Calculated properties

Formula  Symmetry  System  Functional  Remark  Result
CH2(ads) → CH(ads) + H(ads) on ε-TaN(10-11) (N termination)  -  -  optB88-vdW//rev-vdW-DF2  the same calculation in rev-vdW-DF2 missed its lab check  activation barrier from the adsorbed reactant 0.36 eV
Si(001)-2×1 with adsorbed H on all spectator sites  -  band of the Ge-Si stretch of SiH3 bonded to Ge (2 modes per cell) at the reacting site after the step Si2H6(g) → SiH3* + SiH3* (at neighbouring atoms of two dimers in one row (bare Ge and bare Ge)), supercell cross-section 2.4 nm²  rev-vdW-DF2  the product may have lower forms  mean length of the stretching bonds 2.393 Å
polar orthorhombic ZrO2 (space group 29) with cation-site Sc at 6.25% and compensating O vacancies on 1.56% of the O sublattice  -  epitaxially strained to the (001) plane of the polar phase at +3% biaxial strain, in its own lowest-energy orientation, single Zr30Sc2O63 SQS  LDA  not checked against measurements  energy relative to the polar Pca21 film -21.6 meV per formula unit
amorphous Si3N4 surface with 4.3 NH2 nm⁻² and 4.3 NH nm⁻²  -  reaction N-H* + HfCl4 → N-HfCl3* + HCl at a full inhibitor layer of 1,2-ethanedithiol (bound by ethanedithiol + NH2* → C2H5S2* + NH3; 3.4 per nm²), less one molecule per cell,, surface cell area 1.16 nm², p = 10 Pa  transition-state theory on HSE06-D3(BJ)//r²SCAN+rVV10  not checked against measurements; a lower path may exist; an unconfirmed saddle; its edge-sharing tetrahedra may be unusually reactive; one patch of a glass that a learned potential made; other bonds change too; the reference layer relaxed to a lower form; the slab has a lower form; with estimated vibrations  log10 of the net rate per site in s⁻¹, ignoring competing reactions (150 °C) -7.9; log10 of the net rate per site in s⁻¹, ignoring competing reactions (250 °C) -4.2; log10 of the net rate per site in s⁻¹, ignoring competing reactions (350 °C) -3.0
amorphous InGaZnO4  -  24 In atoms, defect-free, quenched sample 2  r2SCAN  not checked against measurements; a learned potential made the glass  standard deviation over atoms of the initial-state In 1s shift 0.22 eV; lowest initial-state In 1s binding-energy shift (relative to their mean) -0.35 eV; highest initial-state In 1s binding-energy shift (relative to their mean) 0.47 eV
unpassivated, adsorbate-free Ge(001) surface, 2×1  -  reaction C2H2(g) → C2H2* (addition to dangling bonds; one C atom bonds to each site) at the two atoms of one dimer (bare Ge and bare Ge), periodic surface cell, 2.56 nm²  rev-vdW-DF2//r²SCAN+rVV10  not checked against measurements  adsorption energy before reaction (negative if bound) -0.41 eV; reaction energy (from the separated reactants to the product) -1.64 eV
CH3C(CH3)OH* → CH3C(CH2)OH* + H* on Ni(111)  -  -  optB88-vdW//rev-vdW-DF2  the same calculation in rev-vdW-DF2 missed its lab check  activation barrier from the adsorbed reactant 0.68 eV
baddeleyite-type hafnium(IV) oxide  -  (C_O + Nb_Hf) complex, charge +3, at a 3-fold site of O, C1 symmetry, local vibrational mode: the only one  PBEsol at r²SCAN's lattice  its lab check passed, but had no case like this; the structure may be metastable in r2SCAN  harmonic wavenumber 913 cm-1
adsorbed CH2NH2 on Al/Rh-terminated RhAl(110)  -  -  rev-vdW-DF2  -  shortest bond from adsorbate C to surface Rh 2.16 Å; shortest bond from adsorbate N to surface Al 2.03 Å; C-H bond length within the adsorbate 1.10 Å; C-N bond length within the adsorbate 1.51 Å; N-H bond length within the adsorbate 1.03 Å
indium gallium oxide (amorphous, 2 In per 1 Ga)  -  O atom (bonded to 3 In and 1 Ga at 1.83 to 2.60 Å) (the lower in coupling of 2 such), melt-quench model no. 2, without defects  LAK on r²SCAN geometries  such values missed their lab check; a learned potential made the glass  quadrupole coupling C_Q of ¹⁷O -3.72 MHz
boron nitride  F-43m  (H_i + H_i) complex, charge 0, atom: B with 2 H at 1.09 to 1.44 Å and 3 N at 1.54 Å, 1.1 Å from the defect  r²SCAN ΔSCF  such values missed their lab check, which had only other elements  core-level B 1s binding-energy shift (relative to the perfect crystal) -1.49 eV; initial-state part of the B 1s shift (relative to the perfect crystal) -1.17 eV; final-state (screening) part of the B 1s shift (relative to the perfect crystal) -0.32 eV
(111) titanium disilicide surface  Fddd  outer planes as cut: Si/Si/Si/Si at depths of 0.0/0.9/1.2/2.2 Å, axes: 4.8 × 8.3 × 8.5 Å  r²SCAN+rVV10//rev-vdW-DF2  not checked against measurements  surface energy (at mid-range chemical potentials) 2.12 J/m2